According to BEEF-vdW on rev-vdW-DF2 geometries, an ordered monolayer of the aminosilane C15H36N2Si (O-H* + R-SiMe2(NMe2) → O-SiMe2R* + HNMe2, R = 11-aminoundecyl) on 4H-SiC(0001) surface with 1 ML OH (one per outermost Si atom) (2.04 molecules/nm², 1 per cell) (remark: not checked against measurements; on the hexagonally stacked one of this polytype's two terraces) has an energy change per molecule on reaction of the gas with the uncoated surface (negative if energy is released) of -0.90 eV.